formula & case & theory & remark & lower limit of the common logarithm of the Ru(0001)-to-SiOCH uptake-rate ratio at 250 °C & lower limit of the common logarithm of the Ru(0001)-to-SiOCH uptake-rate ratio at 350 °C & orders of magnitude by which uptake on Ru(0001) is faster than on SiOCH at 250 °C, upper limit & orders of magnitude by which uptake on Ru(0001) is faster than on SiOCH at 350 °C, upper limit \\
\hline
bare Ru(0001) versus methylated amorphous SiO2 (a model of SiOCH), with 2.8 Si-CH3 and 1.4 OH per nm² & initial uptake of tricarbonyl(trimethylenemethane)ruthenium after the inhibitor benzenethiol (100 Pa; a full layer wherever it stays), precursor at 10 Pa & transition-state theory on optB88-vdW//r2SCAN+rVV10 (no better than guessing on published processes) & r2SCAN+rVV10 missed its lab check on sticking probabilities; first steps on ideal surfaces, not a film's selectivity; one patch of a glass that a learned potential made; the limits are for a further step that takes 1 s or no time; the slab may have a lower form; this approach missed its lab check on selectivity; uptake on Ru(0001) is rough; uptake on SiOCH may be too low & -0.1 & -0.3 & 1.5 & 3.3 \\